## rutile GeO₂, ruthenium dopant on a germanium site
DFT-r2SCAN results
Bader charge on Ru for defect charge state q = +2: 2.23 e
Bader charge on Ru for defect charge state q = 0: 1.95 e
Bader charge on Ru for defect charge state q = -1: 1.63 e

## indium aluminum phosphide (InAlP₂) [P4̄m2], ruthenium dopant on an aluminum site
DFT-r2SCAN results
Bader charge on Ru for defect charge state q = +1: 0.25 e
Bader charge on Ru for defect charge state q = 0: 0.24 e